[LAK ΔSCF on r²SCAN geometries] amorphous InGaZnO4 (cooled at 3 K/ps), O atom (neighbours Ga at 1.88 Å (which has 4 O), Ga at 2.00 Å (3 O), Zn at 2.08 Å (4 O), Zn at 2.30 Å (4 O); 2.47 Å from the defect) at an O vacancy (charge 0; the missing O was bonded to 2 Ga and 2 Zn; nearest metals Ga at 1.5 Å, Zn at 1.8 Å, Zn at 1.9 Å, Ga at 2.4 Å and Zn at 3.5 Å) (remark: not checked against measurements; a learned potential made the glass): O 1s core-level shift (CLS) from the mean O binding energy in the pristine film = 0.27 eV